Simulation summary

Within r2SCAN+rVV10, AgCuTe₃Y (P2₁/m) is found to have a field gradient Vzz (Ag) of -0.87 ×10²¹ V/m², a field gradient's asymmetry (Ag) of 0.60, a field gradient Vzz (Y) of 2.86 ×10²¹ V/m², a field gradient's asymmetry (Y) of 0.80, a field gradient Vzz (Cu) of 1.08 ×10²¹ V/m² and a field gradient's asymmetry (Cu) of 0.50. Within r2SCAN+rVV10, Tl3Sm2HoTe6 (C2/m) is found to have an electrons per atom (filled shells, Tl 6s) of 1.9, a band centre from the valence band top (filled shells, Tl 6s) of -5.41 eV, an electrons per atom (filled shells, Tl 6p) of 1.0, an electrons per atom (filled shells, Sm 5d) of 1.9, an electrons per atom (filled shells, Ho 5d) of 1.9 and an electrons per atom (filled shells, Te 5s) of 1.7. Within r2SCAN, D0a NbPt₃ is found to have a unscreened plasma energy of free electrons of 3.76 eV, a least unscreened plasma energy over polarisations of 2.77 eV, a sunlight absorbed by an opaque piece of 43 %, a daylight through a 10 nm film of 13 %, a width of hyperbolic range of 0.00 eV and a mean interband ε2 from 800 to 2500 nm of 31. LiPaS₆Sb₂ (R3) was studied in r2SCAN+rVV10, where its hole mass (in the ab plane) equals 1.3 m_e and its hole mass (along c) equals 2.9 m_e. Within r2SCAN+rVV10, CsNiPaTe₃ (P2₁/m) is found to have a states at the Fermi level of 0.34 per eV per atom. Within r2SCAN, La3Mn2Sn7 (Cmmm) is found to have a mean Bader basin volume (La) of 24.7 Å³, a mean Bader basin volume (Mn) of 16.3 Å³ and a mean Bader basin volume (Sn) of 30.3 Å³. C₁₃H₈Br₃NO (P1̄) was studied in r2SCAN+rVV10 shifted to the HSE06 gap, where its refractive index at 589 nm (at 35° from a) equals 1.63, its refractive index at 589 nm (at 29° from b) equals 2.06 and its refractive index at 589 nm (at 33° from c) equals 2.62. Within r2SCAN with spin–orbit coupling, I₆Li₂Se (R3̄) is found to have a valence spin splitting of 0.00 meV, a valence spin splitting coefficient α of 0.00 eV Å, a conduction spin splitting of 0.00 meV and a conduction spin splitting coefficient α of 0.00 eV Å. Within r2SCAN+U+rVV10, Br₆CaCs₂Mn (P3̄m1) is found to have a field gradient Vzz (Br) of 9.44 ×10²¹ V/m², a field gradient's asymmetry (Br) of 0.73, a quadrupole coupling size (Br) of 70.4 MHz and a highest NQR line (Br) of 38.2 MHz. AlSc₃Zn₃ (Imm2) was studied in r2SCAN, where its nearest neighbours (Zn–Al) equals 2.50 Å, its nearest neighbours (Zn–Zn) equals 2.53 Å and its nearest neighbours (Sc–Zn) equals 2.86 Å. Co₂O₆SbSc (R3) was studied in r2SCAN+U, where its hole mass (in the ab plane) equals 6.8 m_e and its hole mass (along c) equals 6.6 m_e. Ni₄Zn₈Zr (I4/mmm) was studied in r2SCAN, where its nearest neighbours (Ni–Zn) equals 2.44 Å and its nearest neighbours (Zr–Zn) equals 2.84 Å. B₂O₆SnTi (R3̄) was studied in r2SCAN, where its nearest neighbours (B–O) equals 1.37 Å, its nearest neighbours (Ti–O) equals 1.96 Å and its nearest neighbours (Sn–O) equals 2.53 Å. anti-K2NiF4-type OP₂Sr₄ was studied in GW (G₀W₀@r2SCAN), where its calculated band gap equals 2.42 eV. Br₆LiRuTl (P312) was studied in r2SCAN+rVV10, where its distance to the next valence band of its spin equals 0.14 eV. CrNpO₆Ra₂ (Fm3̄m) was studied in r2SCAN+U, where its sizes of spin moments (with spin-orbit coupling, Cr) equals 2.46 μB and its sizes of spin moments (with spin-orbit coupling, Np) equals 1.68 μB. Within r2SCAN, CoInTi (P6̄2m) is found to have an electrons per atom (filled shells, In 5p) of 2.6 and a band centre from the Fermi level (filled shells, In 5p) of -2.93 eV. Within r2SCAN+rVV10, Pd₃Te₄ (R3̄m) is found to have a shear modulus of 25.4 GPa, a Young's modulus of 67.3 GPa, a Poisson ratio of 0.33, a density of 8.46 g/cm³, a hydrostatic bulk modulus of 61.6 GPa and a universal anisotropy index of 1.4. Br₄CsFeK (P1̄) was studied in r2SCAN+U+rVV10, where its electron density of states mass equals 23 m_e, its effective density of conduction states at 300 K equals 2.8e+21 per cm³, its distance to the next conduction band of its spin equals 0.00 eV, its hole mass equals 32 m_e, its hole density of states mass equals 12 m_e and its effective density of valence states at 300 K equals 1.1e+21 per cm³. CsNa₂P (Pmmn) was studied in r2SCAN+rVV10, where its hole mass (along a) equals 0.58 m_e, its hole mass (along b) equals 2.8 m_e and its hole mass (along c) equals 7.8 m_e. Co2CrV3(PO4)6 (P1) was studied in r2SCAN+U, where its formation energy equals -2.38 eV per atom. Ag₃BaBi₂ (C2/m) was studied in r2SCAN+rVV10, where its states at the Fermi level equals 0.28 per eV per atom. Al₂Fe₆Y₃ (Im3̄m) was studied in r2SCAN, where its volume equals 17.0 Å³ per atom. PtS₂Se₄Ta₂ (C2/m) was studied in r2SCAN+rVV10, where its interband ε2 (0.5 eV) equals 5.8, its interband ε2 (0.75 eV) equals 5.9, its interband ε2 (1 eV) equals 3.1, its interband ε2 (1.25 eV) equals 2.7, its interband ε2 (1.5 eV) equals 4.5 and its interband ε2 (2 eV) equals 4.8. Within r2SCAN, HfMg₂Pt₉ (P4/mmm) is found to have a shear modulus of 95.1 GPa, a Young's modulus of 249 GPa, a Poisson ratio of 0.31, a density of 17.8 g/cm³, a hydrostatic bulk modulus of 219 GPa and a universal anisotropy index of 0.37. Within r2SCAN, Ba2Pd6ZnGa (C2/m) is found to have a unscreened plasma energy of free electrons of 3.66 eV, a least unscreened plasma energy over polarisations of 3.24 eV, a sunlight absorbed by an opaque piece of 50 %, a daylight through a 10 nm film of 23 %, a width of hyperbolic range of 0.00 eV and a mean interband ε2 from 800 to 2500 nm of 15. Within HSE06, CGd₂I₂ (P3̄m1) is found to have a calculated band gap of 1.08 eV. CuH₄O₁₂S₂Tb₂ (P2₁/c) was studied in r2SCAN+U, where its formation energy equals -2.07 eV per atom. C₁₈H₁₄Cl₄CuN₄O₁₀ (P1̄) was studied in r2SCAN+rVV10 shifted to the HSE06 gap, where its calculated onset above band gap equals 0.11 eV, its onset of direct absorption at 10 per μm equals 2.86 eV, its direct absorption at 589 nm equals 0.038 per μm and its efficiency of an ideal solar cell 0.5 μm thick by direct absorption equals 16.4 %. Within r2SCAN with spin–orbit coupling, CaH4P2O8 (P-1) is found to have a valence spin splitting of 0.00 meV, a valence spin splitting coefficient α of 0.00 eV Å, a conduction spin splitting of 0.00 meV and a conduction spin splitting coefficient α of 0.00 eV Å. NiO₁₂P₃V₂ (P1̄) was studied in HSE06, where its calculated least direct gap equals 1.40 eV. ZrCrP (P4/nmm) was studied in r2SCAN, where its states at the Fermi level equals 0.47 per eV per atom.